InCr3VTe8 (space group R3m), neutral Te vacancy (next to 2 Cr, 1 In and 1 V), 26-atom cell, from the pure elements by r2SCAN+rVV10 (remark: doubtful: it includes the strain energy of another functional's geometry) => ΔEf 1.91 eV